Calculations on MgAl₂Se₄ in R3̄m with r2SCAN+rVV10 yield a formation energy from the elements of -1.13 eV per atom.
With r2SCAN+DMFT at 600 K with a fixed double counting, we obtain for Lu₂FeCoC₂ in Pmmm (double counting: fixed, bands: r2scan, kelvin: 600) a DMFT magnetic-ion character of the band-edge states (lesser of the two edge values, 0 if there is no gap or a broad band defines it) of 0.00 %.
With r2SCAN+rVV10, we obtain for CrTeBr in I4₁md a magnetic moment per atom of 1.00 μ_B/atom.
With r2SCAN meta-GGA, we obtain for spinel magnesium thioindate a bulk modulus B of 73 GPa.